First-principles data

At the scalar-relativistic r2SCAN level, an isolated pair of neutral Na and Ti atoms (lowest electronic state found, spin-unrestricted) shows a difference between the numbers of majority- and minority-spin electrons at 0.4 Å of 1, a difference between the numbers of majority- and minority-spin electrons at 0.45 Å of 1, a difference between the numbers of majority- and minority-spin electrons at 0.5 Å of 1, a difference between the numbers of majority- and minority-spin electrons at 0.6 Å of 1, a difference between the numbers of majority- and minority-spin electrons at 0.7 Å of 1 and a difference between the numbers of majority- and minority-spin electrons at 0.8 Å of 1.